- Cu2SrO3 [Cmmm, No. 65], biaxial ε∥ = -2.4%, (010) plane: PET-MAD-S 1.6 (machine-learned potential) V/N 13 A^3/atom